Calculated properties

HSEsol gives Cs2RbNbSe4 (P21/c) a calculated band gap E_g of 2.89 eV.
HSE06 predicts that KLaReTcO6 (P-6m2, No. 187) has a calculated band gap E_g of 1.56 eV.
r2SCAN+rVV10 gives magnesium scandium tantalum sulfide (MgSc2TaS6) (P-1, No. 2) (NM calculation) a calculated band gap E_g of 0.30 eV.
r²SCAN predicts that titanium iron nitride (Ti3Fe3N) (Fd-3m, No. 227) has a calculated band gap E_g of 0.00 eV.
r²SCAN gives Ba2Sb2Te5 (P21) a calculated band gap E_g of 0.85 eV.
r2SCAN+rVV10 gives ordered BiTe0.5Se2.5 (P-3, No. 147) a calculated band gap E_g of 0.64 eV.
HSE06 gives Pt2TiO6 (Cmmm) a calculated band gap E_g of 1.00 eV.
HSE06 predicts that LiMnMoO4F (Cc, No. 9) has a calculated band gap E_g of 3.45 eV.
HSE06 gives hafnium platinum antimonide (Hf3Pt4Sb4) (I-42m, No. 121) a calculated band gap E_g of 1.28 eV.
r2SCAN+rVV10 predicts that Sb2B3N3TeI (R32) has a calculated band gap E_g of 0.98 eV.
HSE06+D3 predicts that YSbSe4 (Pnma) has a calculated band gap E_g of 1.72 eV.
r2SCAN+rVV10 gives calcium yttrium telluride (CaY2Te4) (P2/m, No. 10) a calculated band gap E_g of 0.88 eV.
r2SCAN+rVV10 predicts that TiSbTe4 (P-3) has a calculated band gap E_g of 0.00 eV.
r²SCAN predicts that silver germanide (Ag3Ge2) (Cmcm, No. 63) has a calculated band gap E_g of 0.00 eV.
r²SCAN gives Mg3B2N4 (I-4, No. 82) a calculated band gap E_g of 4.03 eV.
GW (G0W0@r2SCAN) gives strontium aluminum nitride (Sr3Al3N5) (P-1, No. 2) a calculated band gap E_g of 3.78 eV.
r2SCAN+rVV10 gives niobium cobalt phosphide (NbCo3P2) (P21/m, No. 11) a calculated band gap E_g of 0.00 eV.
HSE06 predicts that potassium niobium oxide (KNbO2) (P63/mmc, No. 194) has a calculated band gap E_g of 1.88 eV.
HSE06 gives IrTeO6 (R-3, No. 148) a calculated band gap E_g of 1.01 eV.
r²SCAN predicts that GaZr2MoN5 (P1) (no spin) has a calculated band gap E_g of 0.38 eV.
r2SCANh predicts that magnesium gallium telluride (MgGa2Te4) (I-4, No. 82) has a calculated band gap E_g of 2.35 eV.
r2SCAN+rVV10 gives mercury selenide (HgSe2) (Pa-3, No. 205) a calculated band gap E_g of 0.00 eV.
HSE06 predicts that Cs3AgAu2As2 (C2/m) has a calculated band gap E_g of 1.72 eV.
r²SCAN gives gallium niobium oxide (GaNbO3) (P21/c, No. 14) a calculated band gap E_g of 0.76 eV.